Task: estimate the r2SCAN result for LiPdZnIn (F-43m).
Answer: formation energy from the elements -0.48 eV per atom

Q: What does HSE06 give for Sr2MgWN4 (I-4)?
A: The calculated Eg^dir is 3.78 eV.

Task: estimate the r2SCAN result for YCuIn (P-62m).
Answer: smallest principal plasma frequency 2.41 eV, maximum plasma frequency over all directions 5.31 eV, root-mean-square band velocity at EF 5.32 10⁵ m/s, ρλ figure of merit 20.3 10⁻¹⁶ Ω m², best-axis resistivity scaling figure of merit ρ0 × λ 10.1 10⁻¹⁶ Ω m² and ρλ along the worst axis 41.1 10⁻¹⁶ Ω m²

Q: What does r2SCAN give for perovskite BaZrS3 (Pnma)?
A: The net spin moment is 0.00 μB/atom.

Task: estimate the r2SCAN+rVV10 result for Ca3LaPd4N4 (P4/mmm).
Answer: formation energy from the elements -0.74 eV per atom

Task: estimate the PBEsol result for CaCu2Ga2 (I4/mmm) (wavelength: 633, thickness: 10).
Answer: yellowness (b*) 12, chroma C* 13, solar absorption efficiency of a flat surface 24 %, visible light transmission (VLT) at 10 nm film thickness 36 %, width of the photon-energy interval showing hyperbolic behaviour 0.00 eV and difference in reflectivity between polarization directions at a wavelength of 633 nm 9 points

Task: estimate the HSE06 result for Bi3SbBrCl3 (C2/m).
Answer: calculated Eg^dir 0.96 eV

Q: What does r2SCAN+D4 give for Cu2SO4 (P-421c)?
A: The formation energy from the elements is -0.96 eV per atom.
Measurements on Cu2SO4 (Fddd) find a formation enthalpy of -179.6 kcal/mol (298 K).

Q: What does r2SCAN+rVV10 give for ZrTeS (P-3m1)?
A: The ρ is 5.22 g/cm^3, the energy above the lowest-energy combination of other phases is 35 meV per atom, the cohesion energy is 5.25 eV per atom and the density of states at the Fermi energy is 0.26 per eV per atom.

Q: What does r2SCAN give for Sr2AlSbO6 (P-3m1)?
A: The net spin moment is 0.00 μB/atom.

Task: estimate the r2SCAN+rVV10 result for Sn4Se3I2 (P-3m1).
Answer: CBM effective mass 0.37 m₀

Task: estimate the r2SCAN result for Ta4Ni4GeSi3 (Pm).
Answer: formation energy from the elements -0.65 eV per atom